DFT-PBEsol run on AuCu₃Sb₄Sn₄ in #215 finished: shear modulus (Hill average) = 10.44 GPa, Young's modulus (Hill average) = 29.93 GPa, energy of mixing from AuSnSb and CuSnSb in the F-43m structure = 8.865 meV/atom, Poisson's ratio (Hill average) = 0.434
DFT-PBEsol run on NaLaAuAs in F-43m finished: shear modulus (Hill average) = 24.85 GPa, Young's modulus (Hill average) = 65.66 GPa, elastic constant C11 = 104.8 GPa, elastic constant C12 = 39.39 GPa, elastic constant C44 = 20.65 GPa
DFT-r2SCAN run on YPt2Li in I4/mmm finished: density of states within about 0.2 eV of the Fermi level = 0.345 states/eV per atom, mean Fermi velocity = 7.252 10⁵ m/s, Drude plasma energy (mean over directions) = 5.986 eV, Drude plasma energy (in the basal plane) = 6.401 eV, Drude plasma energy (along c) = 5.056 eV, resistivity times mean free path, ρλ (mean over directions) = 12.76 10⁻¹⁶ Ω m²
DFT-r2SCAN run on Al₉TiY₂ in #164 finished: formation energy = -0.41 eV per atom